Calculated properties

Formula  Symmetry  Method  Computed bandgap [eV]
PtSbAs  P213  r²SCAN  0.1